First-principles data

1. C1 Hf1 (Fm-3m, no. 225), cleavage along the (100) plane, interlayer spacing 2.32 Å at the cut, mixed Hf/C termination on both faces: r²SCAN+rVV10 on r²SCAN geometries (remark: not checked against measurements) work of cleavage into two relaxed (1×1) surfaces 4.30 J m-2, unrelaxed cleavage energy (total for both faces) 4.51 J m-2, rigid-block cohesive strength estimated at the separation of maximum traction in r2SCAN 32.0 GPa
2. Ru (P6_3/mmc, no. 194), (0001) cleavage with Cu replacing Ru atoms at the fracture plane, Γ_Cu = 5.26 nm⁻² (1 per 3 primitive 2D cells), cell charge q = 0, cleaved between atomic planes spaced by 2.13 Å: r²SCAN+rVV10 on r²SCAN geometries (remark: not checked against measurements) energy per unit cross-sectional area to cleave into two relaxed surfaces 5.76 J m-2
3. Rh (Fm-3m, no. 225), (111) cleavage with Cu replacing Rh atoms at the fracture plane, Γ_Cu = 4.0 nm⁻² (1 per 4 primitive 2D cells), cell charge q = 0, cleaved between atomic planes spaced by 2.19 Å: r2SCAN (remark: not checked against measurements; r2SCAN probably overstates the clean faces' magnetism) energy per unit cross-sectional area to cleave into two relaxed surfaces 4.36 J m-2
4. Hf1 S2 (P-3m1, no. 164), cleavage along the (10-10) plane, 1T, 3.63 × 11.75 Å in-plane cell, stepped cut: rev-vdW-DF2 on rescaled r²SCAN+rVV10 geometries (remark: not checked against measurements; may depend on the slab's thickness) relaxed work of separation (both faces together, for the lowest structure found in r2SCAN+rVV10) 1.464 J/m²
5. Cu (Fm-3m), cleavage through a sheet of Mn on Cu sites in the (111) plane, 9.04 Mn per nm² or 1 per 2 primitive cells of the plane, neutral cell, cut between atomic planes 2.06 Å apart: RPBE on rescaled r²SCAN geometries (remark: not checked against measurements) energy per unit cross-sectional area to cleave into two relaxed surfaces 2.37 J m-2
6. Nb (Im-3m), cleavage on the (211) plane, cut between atomic planes 1.35 Å apart: r2SCAN (remark: not checked against measurements; r2SCAN probably overstates the clean faces' magnetism) work of cleavage into two relaxed (1×1) surfaces 5.05 J m-2, unrelaxed cleavage energy (total for both faces) 5.32 J m-2, σ_max of the rigid traction–separation curve 27.6 GPa, opening displacement at peak traction 0.8 Å, rigid decohesion energy per bond crossing the cleavage plane 0.56 eV
7. Mo (Im-3m), cleavage through a sheet of Sn on Mo sites in the (100) plane, 2.52 Sn per nm² or 1 per 4 primitive cells of the plane, neutral cell, cut between atomic planes 1.58 Å apart: RPBE on rescaled r²SCAN geometries (remark: not checked against measurements; may be of another magnetic state) energy per unit cross-sectional area to cleave into two relaxed surfaces 4.82 J m-2
8. Ge1 O2 (P4_2/mnm, no. 136), cleavage along the (100) plane, rutile phase, oxygen termination on both faces, cut through a 0.50 Å interlayer gap: r²SCAN+rVV10 on r²SCAN geometries (remark: not checked against measurements) work of cleavage into two relaxed (1×1) surfaces 2.94 J m-2, unrelaxed cleavage energy (total for both faces) 4.15 J m-2, rigid-block cohesive strength estimated at the separation of maximum traction in r2SCAN 31.9 GPa
9. Al1 Ni1 (Pm-3m, no. 221), cleavage along the (210) plane, split across an interplanar gap of 0.64 Å, exposing nickel on one face and aluminum on the opposite face: r2SCAN (remark: not checked against measurements; r2SCAN probably overstates the clean faces' magnetism) work of cleavage into two relaxed (1×1) surfaces 4.49 J m-2, unrelaxed cleavage energy (total for both faces) 4.71 J m-2, σ_max of the rigid traction–separation curve 28.2 GPa, opening displacement at peak traction 0.6 Å, rigid decohesion energy per bond crossing the cleavage plane 0.38 eV
10. MoP (P-6m2), cleavage on the (10-11) plane, WC-type structure, cut between atomic planes 1.75 Å apart, with Mo outermost on one side and P on the other: r2SCAN (remark: not checked against measurements; r2SCAN probably overstates the clean faces' magnetism) work of cleavage into two relaxed (1×1) surfaces 4.14 J m-2, unrelaxed cleavage energy (total for both faces) 4.69 J m-2, σ_max of the rigid traction–separation curve 36.9 GPa, opening displacement at peak traction 0.5 Å, rigid decohesion energy per bond crossing the cleavage plane 1.34 eV
11. ZnSe (F-43m), cleavage on the (111) plane, with a stepped cut in a cell of 8.02 × 8.02 Å at 60°: PBEsol on rescaled r²SCAN geometries (remark: not checked against measurements; may be of another magnetic state; may depend on the slab's thickness) relaxed work of separation W_sep for the lowest-energy structure found with r2SCAN (both surfaces combined) 1.16 J m-2
12. F1 Li1 (Fm-3m, no. 225), cleavage along the (111) plane, split across an interplanar gap of 1.15 Å, exposing lithium on one face and fluorine on the opposite face: PBEsol on rescaled r²SCAN geometries (remark: not checked against measurements; may be of another magnetic state; a lower structure may be missing; may depend on the slab's thickness) work of cleavage into two relaxed (1×1) surfaces 8.67 J m-2
13. Al1 P1 (F-43m, no. 216), cleavage along the (100) plane, stepped cut, 5.47 × 5.47 Å cell: HSE06 on r²SCAN geometries (remark: not checked against measurements; may depend on the slab's thickness) relaxed work of separation W_sep for the lowest-energy structure found with r2SCAN (both surfaces combined) 2.92 J m-2
14. ZnTe (F-43m), cleavage on the (111) plane, with a stepped cut in a cell of 8.65 × 8.65 Å at 60°: HSE06 on r²SCAN geometries (remark: not checked against measurements; may depend on the slab's thickness) relaxed work of separation W_sep for the lowest-energy structure found with r2SCAN (both surfaces combined) 0.828 J m-2
15. N1 Sc1 (Fm-3m, no. 225), cleavage along the (110) plane, stepped cut, 4.50 × 6.36 Å cell: HSE06 on r²SCAN geometries (remark: not checked against measurements) relaxed work of separation W_sep for the lowest-energy structure found with r2SCAN (both surfaces combined) 4.12 J m-2
16. B1 P1 (F-43m, no. 216), cleavage along the (111) plane, separation between atomic layers spaced 1.96 Å, B and P exposed on the two fracture faces respectively, in-plane cell 3.21 × 5.55 Å with reconstruction: r²SCAN+rVV10 on r²SCAN geometries (remark: not checked against measurements; may depend on the slab's thickness) relaxed work of separation W_sep for the lowest-energy structure found with r2SCAN (both surfaces combined) 5.16 J m-2
17. RhSi (P213), cleavage on the (100) plane, B20 structure, cut between atomic planes 1.43 Å apart, with Rh and Si outermost on both sides: RPBE on rescaled r²SCAN geometries (remark: not checked against measurements) work of cleavage into two relaxed (1×1) surfaces 2.43 J m-2, unrelaxed cleavage energy (total for both faces) 2.71 J m-2, rigid-block cohesive strength estimated at the separation of maximum traction in r2SCAN 22.1 GPa
18. Sc (P6_3/mmc, no. 194), cleavage along the (0001) plane, cleaved between atomic layers spaced 2.59 Å apart: r2SCAN (remark: not checked against measurements; a lower, probably false magnetic state was set aside) work of cleavage into two relaxed (1×1) surfaces 2.77 J m-2, unrelaxed cleavage energy (total for both faces) 2.79 J m-2, σ_max of the rigid traction–separation curve 11.5 GPa, opening displacement at peak traction 0.95 Å, rigid decohesion energy per bond crossing the cleavage plane 0.56 eV
19. TaN (P-62m), cleavage on the (10-10) plane, ε-phase structure, with a stepped cut in a cell of 2.91 × 10.40 Å: r²SCAN+rVV10 on r²SCAN geometries (remark: not checked against measurements; r2SCAN probably overstates the clean faces' magnetism; may depend on the slab's thickness) relaxed work of separation W_sep for the lowest-energy structure found with r2SCAN (both surfaces combined) 7.19 J m-2
20. PtSi (Pnma), cleavage on the (001) plane, MnP-type structure, axes b < a < c, cut between atomic planes 0.98 Å apart, with Si outermost on both sides, reconstructed in a cell of 5.61 × 7.22 Å: PBEsol on rescaled r²SCAN geometries (remark: not checked against measurements; in r2SCAN the structure is unstable, or nearly so, even before it's strained) relaxed work of separation W_sep for the lowest-energy structure found with r2SCAN (both surfaces combined) 3.11 J m-2
21. O1 Sn1 (P4/nmm, no. 129), cleavage along the (001) plane, litharge prototype, split between atomic layers separated by 2.48 Å, both new surfaces ending in Sn: rev-vdW-DF2 on rescaled r²SCAN+rVV10 geometries (remark: not checked against measurements) work of cleavage into two relaxed (1×1) surfaces 0.409 J m-2, unrelaxed cleavage energy (total for both faces) 0.403 J m-2, peak traction for rigid separation, estimated at the r2SCAN+rVV10 peak opening 1.69 GPa
22. Hf1 O2 (Pca2_1, no. 29), cleavage along the (100) plane, polar orthorhombic structure, axes b < c < a, cut between atomic planes 0.17 Å apart, with O outermost on both sides: r²SCAN+rVV10 on r²SCAN geometries (remark: not checked against measurements; may depend on the slab's thickness; not fully relaxed) work of cleavage into two relaxed (1×1) surfaces 3.99 J m-2
23. Cd (P6_3/mmc, no. 194), cleavage along the (10-10) plane, cleaved between atomic layers spaced 1.71 Å apart: PBEsol on rescaled r²SCAN geometries (remark: not checked against measurements; may depend on the slab's thickness) work of cleavage into two relaxed (1×1) surfaces 1.193 J m-2
24. Ba1 O3 Sn1 (Pm-3m, no. 221), cleavage along the (110) plane, cubic perovskite structure, cut with steps, lateral supercell 5.84 × 8.27 Å: HSE06 on r²SCAN geometries (remark: not checked against measurements; may depend on the slab's thickness) relaxed work of separation W_sep for the lowest-energy structure found with r2SCAN (both surfaces combined) 2.58 J m-2